Calculated properties

r²SCAN gives orthorhombic SrAuIn (Pnma) an average QTAIM atomic volume of Sr of 19.9 Å3, an average QTAIM atomic volume of Au of 32.7 Å3 and an average QTAIM atomic volume of In of 26.2 Å3.

r2SCAN + SOC gives orthorhombic LaZnInS3 (Pnma) a valence-band spin-splitting energy of 0.00 meV, a linear-in-k valence-band spin-splitting parameter of 0.00 eV Å, a conduction-band spin splitting of 0.00 meV and a SOC-induced spin-splitting parameter α (conduction band) of 0.00 eV Å.

r²SCAN predicts that tetragonal Pt2SbS4 (I41/a) has a modulus of elasticity in shear of 38.5 GPa, a modulus of elasticity in tension of 101 GPa, a Poisson's coefficient ν of 0.31, a density of 7.90 g/cm3, a bulk modulus B of 89.4 GPa and a Ranganathan–Ostoja-Starzewski anisotropy index of 1.6.

HSE06 gives monoclinic Rb2LiTiCl6 (C2/m) a largest unsigned sphere-projected magnetic moment among titanium sites of 0.81 μB.

r²SCAN predicts that orthorhombic CoInSn (Fddd) has a worst-axis ρ0λ of 20.7 ×10⁻¹⁶ Ω m².

HSE06 gives triclinic CsLiFe2Cl6 (P1) a calculated minimum vertical gap between the valence and conduction bands of 3.75 eV.

r2SCAN+U predicts that tetragonal CaMg14VO16 (P4/mmm) has a V/N of 9.7 Å3/atom.

r²SCAN gives TaRhIrGa (I-4m2) a Fermi-level DOS projected onto Ta 5d orbitals (per eV per Ta atom) of 0.29, a Fermi-level DOS projected onto Rh 4d orbitals (per eV per Rh atom) of 0.19, a Fermi-level DOS projected onto Ir 5d orbitals (per eV per Ir atom) of 0.13, a Fermi-level DOS projected onto Ga 4s orbitals (per eV per Ga atom) of 0.004 and a Fermi-level DOS projected onto Ga 4p orbitals (per eV per Ga atom) of 0.090.